Crystal	Symmetry	System	Functional	Remark	Result	experimental value
Ba1 Mg1 Pd1 Zn1	No. 160	In$_{Mg}$, 1 out of 8	r2SCAN	-	lattice constant a 4.643 Å; lattice constant c 17.08 Å; mean distance from the doped site to its 6 nearest neighbours 2.748 Å; change in volume per atom 0.293 %	-
ZrSn4S4Se6	P3m1	neutral Se vacancy (site 5 of 6), 45-atom cell	r²SCAN+D3(BJ)	-	mean outward shift of the defect site's first shell of neighbours 0.364 Å; largest shift of a host atom 0.384 Å	-
In1 Pd4 Pt2	No. 12	(110) facet, d$_{slab}$ = 10.7 Å	PBEsol	-	surface energy 1.95 J/m²	-
Hg1 Te4 Zn3	No. 25	neutral Te$_{i}$, vs. pure elements, 32 atoms/cell	HSE06	doubtful: it includes the strain energy of another functional's geometry	defect formation energy 2.43 eV	-
Mg2Sc2Cu	I4/mmm	(110) surface, 6.9 Å film	PET-OMAD-S (machine-learned potential)	-	surface energy 1.06 J/m²	-
C4 Hf1 W3	No. 12	(010) facet, d$_{slab}$ = 6.2 Å	HSE06	-	theoretical band gap 0.00 eV	-
S8 Ta2 V1 W1	No. 156	As$_{S}$ (site 6 of 8), 1 out of 24	r2SCAN	doubtful: it includes the strain energy of another functional's geometry	substitution energy 2.04 eV	-
Mg6 O8 Sn1	No. 225	Au$_{Mg}$, 1 out of 24	HSE06	-	lattice constant a 8.584 Å; mean distance from the doped site to its 6 nearest neighbours 2.284 Å; change in volume per atom 1.819 %	-
Pb3O4	P42/mbc	Mn substituting for Pb (3-fold site), 1 in 12	PBEsol	-	substitution energy -0.04 eV	-
Co1 Pt3	No. 47	(110) facet, d$_{slab}$ = 4.4 Å	PBEsol	-	work function 5.58 eV	-
As1 Ge3 La1 Rh6	No. 187	Pb$_{Ge}$, 1 out of 9	rev-vdW-DF2	doubtful: it includes the strain energy of another functional's geometry	substitution energy 2.02 eV	-
Ge4 Rh5 Sr2	No. 69	neutral Vac$_{Ge}$, vs. pure elements, 33 atoms/cell	r²SCAN+SOC	doubtful: it includes the strain energy of another functional's geometry	defect formation energy 2.49 eV	-
Ca5 Ir3 O6 S6	No. 189	-	r2SCAN	-	net moment 0.20 μB per atom	-
WO2Cl2	Cc	-	r²SCAN+rVV10	-	lattice constant a 14.49 Å; lattice constant b 3.868 Å; lattice constant c 7.620 Å; density 4.620 g/cm³; mean distance to the nearest neighbour 1.973 Å; β of the conventional cell 105.2 °	WO2Cl2 (orthorhombic): density 4.67 g/cm³ (298 K)
AuO	I41/a	(110) surface, 9.6 Å film	r2SCAN	-	electron affinity 6.26 eV	-
Fe2CoNi	Pmmm	-	MACE-MPA-0 (machine-learned potential)	-	lowest optical phonon at the zone centre (negative if imaginary) 109.7 cm⁻¹	-